Simulation summary

At the r2SCAN meta-GGA level, interstitial oxygen in cubic LaAl2 (#227) (remark: not checked against measurements) shows a formation energy relative to that of O's most stable site (extreme Al-rich limit, where a native defect costs no energy) of 0.00 eV, a formation energy relative to that of O's most stable site (extreme La-rich limit, where a native defect costs no energy) of 0.00 eV and a formation energy relative to that of O's most stable site (chemical potentials midway between their two extremes) of 0.00 eV.
According to LAK on r²SCAN geometries, an O atom (of a hydroxyl; neighbours Ga at 1.84 Å (which has 4 O), In at 2.13 Å (5 O); H at 1.055 Å; 1.05 Å from the defect) at an O vacancy holding two H (charge +2; as one H on metal and a hydroxyl; the missing O was bonded to 3 In; nearest metals In at 2.0 Å, In at 2.1 Å, In at 2.3 Å, Zn at 3.1 Å and In at 3.2 Å) in amorphous InGaZnO4 (remark: such values missed their lab check; a learned potential made the glass) has a quadrupole coupling C_Q of ¹⁷O of 5.51 MHz and a field-gradient asymmetry η of 0.08.